DFT results

cubic lead(II) titanate by PBEsol => median energy of the optical transitions 5.050 eV
BiInRb2I6 [No. 225] by r2SCAN => median energy of the optical transitions 2.170 eV
Sb2STe2 [P2/m], +2% uniaxial strain along [010] by r2SCAN+D3(BJ) => median energy of the optical transitions 1.821 eV, energy relative to the unstrained cell 2.247 meV/atom, uniaxial stress, positive in tension 1.199 GPa
silicon(IV) chloride [No. 217], on the lattice of SiBr4 by r2SCAN+D3(BJ) => median energy of the optical transitions 11.25 eV